formula; symmetry; theory; Θ_D (elastic) [K]
W5Ta; Cmmm; DFT-HSE06; 366.1
TiWPtAl3; Amm2; DFT-PBEsol; 399.1